Al(CH3CH(CH2)CH3)2Br/Al3Ti(110) (Al-terminated) by rev-vdW-DF2 (remark: some starts fell apart, so it may be short-lived) => longest C–C bond in the adsorbed species 1.55 Å
Ni(CH3C(O)CHC(CH2)O) adsorbed on Ni/Si-terminated NiSi(010) (axes b < a < c) by rev-vdW-DF2 => longest C–C bond in the adsorbed species 1.51 Å, longest C–O bond in the adsorbed species 1.38 Å, Ni–C bond length in the adsorbate 2.24 Å, Ni–O bond length in the adsorbate 2.02 Å
SiCl3N(C(CH3)(NCH(CH3)2))(CH(CH3)2)/NiSi2(111) (Si-terminated) by rev-vdW-DF2 (remark: a lower, chelated state may have been missed) => longest C–C bond in the adsorbed species 1.53 Å, longest C–N bond in the adsorbed species 1.51 Å, N–Si bond length in the adsorbate 1.72 Å, longest Si–Cl bond in the adsorbed species 2.06 Å
Ti(N(CH3)2)Cp adsorbed on Si-terminated C49-TiSi2(021) (axes a < c < b) by rev-vdW-DF2 (remark: some starts fell apart, so it may be short-lived) => longest C–C bond in the adsorbed species 1.43 Å
Ru(EtCp)2 adsorbed on Ru(0001) precovered with 7.5 NH per nm², 1.59 nm² cell by rev-vdW-DF2 => longest C–C bond in the adsorbed species 1.53 Å, longest Ru–C bond in the adsorbed species 2.21 Å
cyclo[CH(CH3)CH2CH2CH2CH2] adsorbed on Pt(111) by rev-vdW-DF2 => longest C–C bond in the adsorbed species 1.55 Å, C–H bond length in the adsorbate 1.15 Å
Sc(cyclo[CCHCHCHCH]) adsorbed on Al/Sc-terminated Al3Sc(111) by rev-vdW-DF2 => longest C–C bond in the adsorbed species 1.45 Å
cyclic CH2CH2CH2CHCH adsorbed on the Si-terminated TiSi(210) surface (lattice parameters b < c < a) by rev-vdW-DF2 => longest C–C bond in the adsorbed species 1.54 Å
AlH2(iPr-amd) adsorbed on Al-terminated θ-CuAl2(001), iPr-amd: N,N'-diisopropylacetamidinate by rev-vdW-DF2 => longest C–C bond in the adsorbed species 1.53 Å, longest Al–N bond in the adsorbed species 2.01 Å, longest C–N bond in the adsorbed species 1.54 Å, Al–H bond length in the adsorbate 1.75 Å
BHOC(CF3)(CHC(CF3)(O)) adsorbed on Cu(111) by rev-vdW-DF2 => longest C–C bond in the adsorbed species 1.53 Å, longest C–F bond in the adsorbed species 1.36 Å
Al(EtCp)I2 adsorbed on Al/Co-terminated CoAl(110) by rev-vdW-DF2 (remark: a bond is so stretched that an adsorbate may be little more than its pieces; some starts fell apart, so it may be short-lived) => longest C–C bond in the adsorbed species 1.53 Å, Al–C bond length in the adsorbate 2.15 Å, Al–I bond length in the adsorbate 2.54 Å